Simulation summary

HISS predicts that the (010) surface of La3Co2Ge4 (C2/m) (8.3 Å film) has a DOS within ~0.2 eV of E<sub>F</sub> of 0.372 states/eV per atom.

optPBE-vdW gives the (11-20) surface of TaVCrC2 (R3m) (8.9 Å film) (remark: doubtful: it includes the strain energy of another functional's geometry) a γ<sub>surf</sub> of 3.12 J/m2.

DFT (r2SCAN) gives Vac<sub>C</sub><sup>0</sup> (next to 3 Hf and 3 Zr) in Zr<sub>2</sub>HfC<sub>2</sub>N (P3m1, no. 156) (24-atom supercell) a DOS within ~0.4 eV of E<sub>F</sub> of 0.223 states/eV per atom.

hybrid DFT (HSE06) predicts that Zn<sub>Co</sub> in D019 Co<sub>3</sub>Mo (1 of 18 replaced) has a DOS within ~0.4 eV of E<sub>F</sub> of 0.533 states/eV per atom, a spin polarization near the Fermi level of 11.79 %, a cell spin magnetic moment of 29.84 μ_B and a largest local spin magnetic moment μ<sub>spin</sub> of 1.930 μ_B.

HISS gives the GaYGe (11-20) surface (P3m1, no. 156) (6.2 Å thick) (remark: doubtful: the cell's symmetry or starting geometry may have kept it from a lower structure) a DOS within ~0.2 eV of E<sub>F</sub> of 0.447 states/eV per atom.

PBEsol+D3 gives ordered BaGaAlSe<sub>3.5</sub>S<sub>0.5</sub> (Cm, no. 8) (remark: doubtful: it includes the strain energy of another functional's geometry) an E<sub>form</sub> of -1.20 eV/atom.

DFT-PBEsol predicts that CaLa2RhS5O (P1) has a DOS within ~0.4 eV of E<sub>F</sub> of 0.227 states/eV per atom and a largest normal-mode wavenumber at the simulation cell's Brillouin-zone center of 452.0 1/cm.

DFT (r2SCAN) gives H<sub>i</sub><sup>0</sup> in MnB<sub>2</sub>TiO<sub>6</sub> (R-3, no. 148) (relative to the pure elements, supercell of 40 atoms) an E<sub>f</sub> of 1.35 eV.

hybrid DFT (HSE06) predicts that the (001) surface of Co2SnGe (P21/c) (10.7 Å film) has a DOS within ~0.2 eV of E<sub>F</sub> of 0.208 states/eV per atom, a spin polarization near the Fermi level of 18.47 % and a largest local spin magnetic moment μ<sub>spin</sub> of 1.891 μ_B.

SCAN+rVV10 predicts that the ordered Ga<sub>0.5</sub>Al<sub>0.5</sub>As (11-20) surface (P-3m1, no. 164) (11.2 Å thick) has a DOS within ~0.2 eV of E<sub>F</sub> of 0.283 states/eV per atom.

DFT (r2SCAN) gives a neutral Ge vacancy (5-fold site) in Fe2Ge3 (P-4c2) (40-atom cell) (remark: doubtful: the cells may be in different spin or electronic states, so their differences needn't come from the stated change) a mean outward displacement of first-shell atoms from the defect site of -0.082 Å and a greatest distance moved by any host atom of 0.613 Å.

HISS predicts that the BaCF (010) surface (C2/m, no. 12) (10.8 Å thick) has an electron affinity (EA) of 0.71 eV.

optB88-vdW gives the Al<sub>3</sub>ZnNb<sub>2</sub> (10-10) surface (P6<sub>3</sub>/mmc, no. 194) (13.3 Å thick) a work function Φ of 4.43 eV.

DFT (r2SCAN) predicts that B substituting for Sn in Cu2ZnSnSe4 (I-42m) (1 in 4) has an energy of substitution of 1.39 eV.

SCAN+rVV10 gives the RbFr<sub>4</sub>Br<sub>5</sub> (100) surface (Immm, no. 71) (7.7 Å thick) an electron affinity (EA) of 1.56 eV.

DFT (r2SCAN) predicts that the ordered Zr<sub>2</sub>CTe<sub>0.5</sub>Se<sub>0.5</sub> (11-20) surface (P-6m2, no. 187) (6.9 Å thick) has a γ<sub>surf</sub> of 1.83 J/m2.